{"compound": "a-InGaZnO4:H_i", "system": "charge -1, with H bonded to In at 1.80 Å, In at 2.16 Å, and 2.48 Å from the nearest O", "method": "r2SCAN", "remark": "a learned potential made the glass; this method's wavenumbers just missed their lab check", "highest harmonic wavenumber of H [1/cm]": 1584, "q_Bader(H) [e]": -0.44}